Task: estimate the DFT-PBEsol result for the (110) surface of MnO2 (space group I4/m) (13.7 Å film) (remark: not the ground state).
Answer: ionization potential 6.7 eV

Task: estimate the DFT-r2SCAN result for Ag(Mg) in tetragonal MgHfAl2 intermetallic (space group P4/mmm) (1/8 substitution).
Answer: DOS near E_F (about ±0.4 eV) 0.292 states/eV per atom

Task: estimate the HSEsol result for a (110)-oriented surface of tetragonal TiAgZnIn intermetallic (space group P4mm) (4.2 Å thick film) (remark: doubtful: it includes the strain energy of another functional's geometry).
Answer: surface energy σ 1.3 J/m2

Q: What does DFT (LDA) give for Hg substituting for Ag in AgAlTe2 (space group I-42d) (1 in 8) (remark: doubtful)?
A: The net spin magnetisation per cell is 0.476 μ_B and the maximum atom-resolved spin moment is 0.093 μ_B.

Task: estimate the MS0 result for Ag2Cu3 (space group I4/mmm) (remark: doubtful: it includes the strain energy of another functional's geometry).
Answer: formation enthalpy 0.1 eV/atom

Q: What does DFT-r2SCAN give for Ba(Sr) in tetragonal SrNi2Si2N (space group I4/mmm) (1/5 substitution)?
A: The substitutional energy is 0.5 eV.

Q: What does vdW-DF2 give for W(Te)^0 in hexagonal ordered WSe1.5Te0.5 (space group P-6m2) (48-atom cell, chemical potentials of the pure elements) (remark: doubtful: it includes the strain energy of another functional's geometry)?
A: The E_form is 2.9 eV.

Task: estimate the SevenNet-l3i5 (machine-learned potential) result for monoclinic yttrium scandium indium nitride YScIn2N4 (space group P21/m).
Answer: wavenumber of the lowest-lying optical phonon at the Brillouin zone centre (negative if imaginary) 82.87 cm-1